the copper tantalum oxide Cu3Ta7O19 (P6_3/m, No. 176) was studied in DD-r2SCANH with spin-orbit coupling, where its Eg^dir − Eg (DD-r2SCANH) equals 0.16 eV.
Experimentally, Ti3Sn (P63/mmc) has a density of 6 g/cm³. Within r2SCAN+rVV10, Ti3Sn (Cmcm) is found to have a density ρ of 6.10 g/cc, an energy relative to the most stable decomposition products of 11 meV atom⁻¹, an atomisation energy per atom of 4.91 eV/atom and a total density of states (TDOS) at EF of 0.68 per eV per atom.
Within r2SCAN, the copper mercury indium telluride CuHgInTe3 (C222_1, No. 20) (temperature: 300) (remark: without scattering by electrons) is found to have a lattice thermal conductivity along the most conductive direction at 300 K (BTE, r2SCAN) of 1.85 W/m·K, a directionally averaged lattice thermal conductivity κl at 300 K for a monoisotopic composition (Peierls–Boltzmann equation, r2SCAN) of 1.55 W/m·K, a κph,a (300 K, r2SCAN BTE) of 1.05 W/m·K, a b-axis κl at T = 300 K obtained by solving the BTE with the r²SCAN functional of 1.74 W/m·K and a lattice thermal conductivity along the c axis at 300 K (BTE, r2SCAN) of 1.85 W/m·K.
HoMgIn intermetallic (P-62m, No. 189) was studied in r2SCAN+rVV10, from the optical spectrum, where its intraband plasma energy ħω_p equals 1.88 eV.
Within r2SCANh, Na3Bi2(BO3)3 (P2_1/c, No. 14) is found to have a formation energy of -2.1 eV/atom.
Within HSE06, spinel CoFe2O4 (Fd-3m) is found to have a calculated VBM–CBM gap of 1.5 eV.
HfMnGe (P-62m) was studied in r2SCAN, where its ⟨ε2^inter⟩ (λ = 800–2500 nm) equals 27.1, its volume-normalized absorption cross-section of a small spherical particle in water, averaged over λ = 700–1350 nm equals 4.7 μm² per μm³ and its volume-normalized absorption cross-section of a small spherical particle in water, averaged over λ = 400–700 nm equals 14.3 μm² per μm³.
Within r2SCAN+U, LiCo(PO4)(OH) (P-1) is found to have a density ρ of 3.72 g/cc and an energy relative to the most stable decomposition products of 5 meV atom⁻¹.